Computed values

Al2 Bi1 Ni3 in P-6m2 / HISS (remark: without LO-TO splitting) / highest Γ-point phonon frequency: 325 cm^-1